Calculated properties

compound  space group  system  theory  remark  result
Ag2F (11-20)  P-3m1, #164  d_slab = 7.2 Å  DFT-LDA  -  work function Φ 4.71 eV
Sr2H2ClBr  P4mm, #99  point defect S_Cl, 1 out of 4  GGA-PBEsol  -  substitutional energy 2.78 eV
Ta3Nb  Fm-3m  -  r²SCAN+rVV10  -  density of states within about 0.4 eV of the Fermi energy 1.278 states/eV per atom
PtCdSb3  I4mm  sheet, 3 layers  PBE+D3(BJ)  doubtful  work function Φ 4.33 eV
IrPt (10-10)  R-3m, #166  d_slab = 4.0 Å  PET-MAD-S 1.6 (machine-learned potential)  -  surface energy per unit area 2.14 J/m^2
CuAl2  P-3m1, #164  point defect Mn_Cu, 1 out of 9  PW91  -  spin polarization near the Fermi level -21.54 %; total spin magnetic moment of the cell 2.591 μ_B; highest spin moment of any atom 2.608 μ_B
Nb6SnPb  Pm-3  -  GGA-PBEsol  -  bulk elastic modulus 173 GPa
In2GaP3 (100)  I-4m2, #119  d_slab = 8.1 Å  WC  -  valence band maximum below the vacuum level 5.07 eV